Simulation summary

crystal; symmetry; system; method; net magnetic moment [μB/atom]
CrTiCN; Pmmm; +2.4% biaxial strain in the (001) plane, other dimensions held; DFT (PBE); 0.00